DFT results

In₂TeSe₄ (I4/m), substitutional nickel impurity at the tellurium site (Ni_Te) / r²SCAN+rVV10 with HSE06 band edges (remark: further charges may be stable) / acceptor level (0/-1) above Ev 1.60 eV / acceptor level (0/-1) below Ec 0.45 eV
monoclinic HfO2 (P21/c), La on Hf's site next to interstitial H / PBE0 (remark: the host may rearrange around La_Hf–H_i(+2)) / double donor level (+2/+1) above Ev 0.63 eV
Ga5P3Se3 (Pmm2), F on Se's site, site 1b at 0 0.5 0.26 / HSE06 / transition level (+1/-1) above Ev 1.12 eV / transition level (+1/-1) below Ec 0.47 eV
stannite SnCdAg₂S₄, substitutional nitrogen impurity at the sulfur site (N_S) / r²SCAN+rVV10 with HSE06 band edges / acceptor level (0/-1) above Ev 0.81 eV / acceptor level (0/-1) below Ec 0.50 eV